{"compound": "reaction Ru(CH2CHCHCH2)(PhEt)* → Ru(CH2CHCHCH2)* + PhEt* on Ru(10-15) precovered with 5.9 CO per nm²", "system": "1.69 nm² cell, PhEt: ethylbenzene", "method": "RPBE//rev-vdW-DF2", "remark": "the clean surface's value is doubtful; the saddle is mainly another motion than the bond's breaking", "ΔETS relative to the clean surface (gas-phase reference for both) [eV]": 1.75}